First-principles data

We ran r²SCAN on an O atom (bonded to 3 In; 3.66 Å from the defect) at an O vacancy holding one H (charge +1; as H on metal; the missing O was bonded to 3 In; nearest metals In at 2.2 Å, In at 2.2 Å, In at 2.3 Å, In at 3.8 Å and In at 3.8 Å) in a-In2O3 (remark: such values missed their lab check; a learned potential made the glass) and found that its quadrupole coupling C_Q of ¹⁷O is 4.46 MHz and its field-gradient asymmetry η is 0.30.

We ran LAK on r2SCAN geometries on an O atom (bonded to 2 In, 1 Ga and 1 Zn; 2.69 Å from the defect) at an O vacancy holding one H (charge -1; as H on metal; the missing O was bonded to 2 In and 1 Ga; nearest metals Ga at 1.6 Å, In at 2.1 Å, In at 2.7 Å, Ga at 3.5 Å and Ga at 3.6 Å) in a-InGaZnO4 cooled at a rate of 270 × 10¹² K/s (remark: such values missed their lab check; a learned potential made the glass; it may ionize in a larger cell; metals trap two of the electrons, and in HSE06 such forms are almost never as stable as charge +1) and found that its quadrupole coupling C_Q of ¹⁷O is 3.40 MHz.

We ran LAK on r2SCAN geometries on an O atom (bonded to 3 In and 1 Zn; 3.90 Å from the defect) at interstitial H (charge -1; as a hydroxyl; nearest metals In at 2.4 Å, In at 2.6 Å, Zn at 2.6 Å, In at 2.6 Å and In at 3.3 Å) in amorphous In-Ga-Zn oxide (In:Ga:Zn = 2:1:1) (remark: such values missed their lab check; a learned potential made the glass; it may ionize in a larger cell; metals trap two of the electrons, and in HSE06 such forms are almost never as stable as charge +1) and found that its quadrupole coupling C_Q of ¹⁷O is -1.66 MHz.

We ran HSE06 on r2SCAN geometries on an O atom (bonded to 2 In and 1 Zn; 3.88 Å from the defect) at interstitial H (charge +1; as a hydroxyl; nearest metals Zn at 2.3 Å, Zn at 2.4 Å, In at 2.7 Å, In at 2.8 Å and Ga at 2.9 Å) in amorphous In-Ga-Zn oxide (In:Ga:Zn = 4:2:3) (remark: such values missed their lab check; a learned potential made the glass; the structure isn't a minimum in HSE06; includes a lasting rearrangement of the glass) and found that its quadrupole coupling C_Q of ¹⁷O is 6.14 MHz.

When an O atom (bonded to 2 In, 1 Ga and 1 Zn at 1.87 to 2.31 Å) in a-In–Ga–Zn–O with cation ratio In:Ga:Zn = 1:4:1 (quenched structure 2, no defects) is calculated with LAK on r2SCAN geometries (remark: such values missed their lab check; a learned potential made the glass; the sign means little, as η is near 1), the quadrupole coupling C_Q of ¹⁷O is -2.25 MHz.

We ran r²SCAN on an O atom (bonded to 1 In, 1 Ga and 1 Zn; 3.90 Å from the defect) at interstitial H (charge +1; as a hydroxyl; nearest metals Zn at 2.3 Å, Zn at 2.3 Å, Zn at 2.5 Å, In at 2.6 Å and In at 2.7 Å) in a-In–Ga–Zn–O with cation ratio In:Ga:Zn = 3:1:2 (remark: such values missed their lab check; a learned potential made the glass) and found that its quadrupole coupling C_Q of ¹⁷O is -4.04 MHz and its field-gradient asymmetry η is 0.21.

When an O atom (bonded to 4 Zn; 2.99 Å from the defect) at an O vacancy holding one H (charge -1; as H on metal; the missing O was bonded to 4 Zn; nearest metals Zn at 1.5 Å, Zn at 1.7 Å, In at 2.1 Å, Zn at 2.7 Å and Zn at 3.3 Å) in a-In–Ga–Zn–O with cation ratio In:Ga:Zn = 1:1:4 is calculated with r²SCAN (remark: such values missed their lab check; a learned potential made the glass; it may ionize in a larger cell; metals trap two of the electrons, and in HSE06 such forms are almost never as stable as charge +1), the quadrupole coupling C_Q of ¹⁷O is -2.20 MHz and the field-gradient asymmetry η is 0.67.

We ran LAK on r2SCAN geometries on an O atom (bonded to 3 Ga; 2.97 Å from the defect) at interstitial H (charge -1; as a hydroxyl; nearest metals Ga at 2.3 Å, Ga at 2.5 Å, Ga at 2.6 Å, Ga at 2.9 Å and Ga at 3.2 Å) in a-Ga2O3 (remark: such values missed their lab check; a learned potential made the glass; metals trap two of the electrons, and in HSE06 such forms are almost never as stable as charge +1; includes a lasting rearrangement of the glass; the sign means little, as η is near 1) and found that its quadrupole coupling C_Q of ¹⁷O is -4.76 MHz.

When an O atom (bonded to 1 In and 2 Ga; 2.77 Å from the defect) at an O vacancy holding one H (charge -1; as H on metal; the missing O was bonded to 1 In and 3 Ga; nearest metals Ga at 1.5 Å, Ga at 2.1 Å, Ga at 2.1 Å, In at 2.3 Å and In at 3.5 Å) in amorphous In-Ga oxide (In:Ga = 1:5) is calculated with r²SCAN (remark: such values missed their lab check; a learned potential made the glass; metals trap two of the electrons, and in HSE06 such forms are almost never as stable as charge +1), the quadrupole coupling C_Q of ¹⁷O is 5.04 MHz and the field-gradient asymmetry η is 0.20.

We ran r²SCAN on an O atom (bonded to 2 In and 1 Ga at 1.84 to 2.19 Å) in non-crystalline In-Ga oxide of metal composition In:Ga = 1:1 (quenched structure 3, no defects) (remark: such values missed their lab check; a learned potential made the glass; the sign means little, as η is near 1) and found that its quadrupole coupling C_Q of ¹⁷O is 5.09 MHz and its field-gradient asymmetry η is 0.94.

We ran HSE06 on r2SCAN geometries on an O atom (bonded to 1 Ga and 2 Zn; 3.93 Å from the defect) at interstitial H (charge +1; as a hydroxyl; nearest metals Zn at 2.4 Å, Zn at 2.4 Å, Zn at 2.6 Å, Zn at 2.8 Å and Zn at 2.8 Å) in amorphous Ga-Zn oxide (Ga:Zn = 1:5) (remark: such values missed their lab check; a learned potential made the glass; includes a lasting rearrangement of the glass) and found that its quadrupole coupling C_Q of ¹⁷O is 5.52 MHz.

When an O atom (bonded to 2 Ga and 1 Zn; 2.50 Å from the defect) at interstitial H (charge -1; as H on metal; nearest metals Ga at 1.6 Å, Zn at 1.8 Å, Ga at 3.0 Å, Ga at 3.3 Å and Zn at 3.4 Å) in a-In–Ga–Zn–O with cation ratio In:Ga:Zn = 1:3:2 is calculated with LAK on r2SCAN geometries (remark: such values missed their lab check; a learned potential made the glass; usually not the lowest form at this charge), the quadrupole coupling C_Q of ¹⁷O is 4.84 MHz.